Computed values

trigonal Hg₃Cd₃SeTe₅ (space group P3m1) was studied in r2SCAN meta-GGA, where its volume equals 34.4 Å³/atom.
trigonal LiBiF₆ (lithium hexafluorobismuthate) (space group P312) was studied in DFT (PBEsol), where its shear modulus (Hill average) equals 14.93 GPa, its Young's modulus (Hill average) equals 36.89 GPa, its elastic constant C11 equals 40.19 GPa, its elastic constant C12 equals 12.03 GPa and its elastic constant C13 equals 12.88 GPa.
orthorhombic IrPTe (space group Pmn2₁) was studied in DFT (PBEsol) (remark: doubtful: the gap is so narrow that the bands may be inverted), where its electron effective mass equals 0.47 m_e.
rhombohedral TlBiS₂ (thallium bismuth sulfide) (space group R3̄m) (at 0.5 GPa) was studied in DFT (PBEsol) (remark: without LO-TO splitting), where its highest zone-center phonon equals 238 cm-1.
Ga2Al2AsBi3 (space group P3m1) was studied in PET-OMat-S (machine-learned potential), where its bulk modulus equals 39 GPa.
Within HSE06 hybrid DFT, Z phase (TaCrN) is found to have a formation energy of -0.55 eV/atom.
GdNi2B2C (space group I4/mmm) was studied in DFT-LDA, where its density of states within about 0.2 eV of the Fermi level equals 0.470 states/eV per atom, its spin polarisation near the Fermi level equals -13.40 % and its largest spin moment on one atom equals 6.782 μB.
Within DFT (PBEsol), monoclinic PbZn₃TeSe₃ (space group Pm) is found to have a computed band gap of 0.92 eV.
Ir2Pt (space group Immm) (on the lattice of Ir2Ni) was studied in r2SCAN meta-GGA, where its lowest optical phonon at the zone centre (negative if imaginary) equals 143.4 cm⁻¹, its electron-phonon coupling constant λ equals 0.348 and its electrons' mean free path at 300 K equals 9.546 nm.
cubic LiMgCuSn (space group F4̄3m) (on the lattice of LiMgPtSn) was studied in r2SCAN meta-GGA, where its density of states within about 0.2 eV of the Fermi level equals 0.157 states/eV per atom, its mean Fermi velocity equals 8.354 10⁵ m/s, its Drude plasma energy (mean over directions) equals 4.172 eV and its resistivity times mean free path, ρλ (mean over directions) equals 25.68 10⁻¹⁶ Ω m².
Pb2ZnSSe2 (space group Imm2) was studied in HSE06 hybrid DFT, where its computed smallest direct gap equals 2.018 eV.
orthorhombic Al₄P₃As (space group Amm2) was studied in PET-MAD-S 1.6 (machine-learned potential), where its volume equals 21.1 Å³/atom.